Computed values

- bare amorphous InGaZnO4, surface Zn atom (bonded to 3 O, and to Cl of the adsorbate; 1.7 Å below the adsorbate-free surface's top heavy atom) beside intact adsorbed SiMe3Cl, coverage 0.86 per nm²: r2SCAN ΔSCF on r2SCAN+rVV10 geometries (remark: its lab check passed, but had no case like this; one small patch, and a learned potential made the glass; at best metastable, as a reacted form is lower) Zn 2p3/2 binding energy shift relative to the substrate peak 0.50 eV, initial-state part of BE(Zn 2p3/2) − BE(substrate Zn 2p3/2) 0.48 eV, final-state contribution to the Zn 2p3/2 core-level shift relative to the substrate peak 0.02 eV